{"compound": "pristine Pt(111)", "system": "butanethiol adsorbed, lateral cell area: 1.07 nm²", "method": "r2SCAN+rVV10", "remark": "its electronic state is in doubt", "shortest distance from the molecule's S to the surface's Pt [Å]": 2.27, "net Bader charge of the adsorbed molecule [e]": 0.32}